## diamond cubic silicon [Fd-3m, #227], Pd substitutional (Pd<sub>Si</sub>), zero net charge
DFT (r2SCAN) results
remark: rough, as its electronic state depends on the k-points
displacement of Pd from the lattice site: 0.21 Å